Simulation summary

When AgInS2 (Pmn21) is calculated with HSE06 (remark: doubtful: it includes the strain energy of another functional's geometry), the formation energy per atom is -0.47 eV atom⁻¹.

When Ag2HfBr6 (P-31m) is calculated with rVV10, the formation energy per atom is -1.16 eV atom⁻¹.

When trigonal intermetallic Cu₂Ga₂Al (P-3m1) is calculated with rSCAN (remark: doubtful: it includes the strain energy of another functional's geometry), the formation energy per atom is -0.08 eV atom⁻¹.

We ran HSE06 on orthorhombic intermetallic Mo₂RhPt (Pmmm) and found that its formation energy per atom is -0.28 eV atom⁻¹.

We ran rVV10 on monoclinic B₂S₂O₉ (C2) and found that its formation energy per atom is -1.67 eV atom⁻¹.

We ran r2SCAN+rVV10 on trigonal Mg₃Mn₃Se₄Te₂ (P3m1) (remark: not the ground state) and found that its formation energy per atom is -1.02 eV atom⁻¹.

When orthorhombic hafnium niobium carbide HfNb₂C₂ (Immm) is calculated with r2SCAN+SOC, the formation energy per atom is -0.79 eV atom⁻¹.

We ran r2SCAN+D3(BJ) on Pt4NbV3 (I4/mmm) and found that its formation energy per atom is -0.63 eV atom⁻¹.

We ran PBEsol on tetragonal intermetallic YCoIn₅ (P4/mmm) and found that its formation energy per atom is -0.31 eV atom⁻¹.

When tetragonal ordered MgSn₀.₅Si₀.₅As₂ (I-4) is calculated with LDA, the formation energy per atom is -0.28 eV atom⁻¹.

When orthorhombic ordered LaRu₂Si₀.₅Ge₁.₅N (Amm2) is calculated with LDA (remark: doubtful: it includes the strain energy of another functional's geometry), the formation energy per atom is -0.63 eV atom⁻¹.

When cubic intermetallic Ti₂CoAl (F-43m) is calculated with LDA, the formation energy per atom is -0.28 eV atom⁻¹.

When monoclinic sodium bismuth titanium oxide NaBiTi₂O₆ (C2/m) is calculated with r2SCAN, the formation energy per atom is -2.58 eV atom⁻¹.

When MoRu2Cu (I4/mmm) is calculated with PBEsol, the formation energy per atom is 0.15 eV atom⁻¹.

When cubic Y₄AsN₃ (Pm-3m) is calculated with PBEsol, the formation energy per atom is -1.38 eV atom⁻¹.

When hexagonal ordered Ga₀.₅Al₀.₅S (P-6m2) is calculated with r2SCAN+D3(BJ), the formation energy per atom is -0.95 eV atom⁻¹.